DFT results

Crystal; Case; Functional; Remark; ⁷¹Ga NMR quadrupolar coupling parameter C_Q [MHz]; Quadrupolar asymmetry parameter ηQ
a-InGaZnO4 at a low density of 5.24 g/cm³; "Ga atom (bonded to 4 O; 3.98 Å from the defect) at interstitial H (charge +1; as a hydroxyl; nearest metals Ga at 2.4 Å, Ga at 2.5 Å, Zn at 2.9 Å, Zn at 3.1 Å and Ga at 3.2 Å)"; r2SCAN; "such values missed their lab check; a learned potential made the glass"; -34.0; 0.19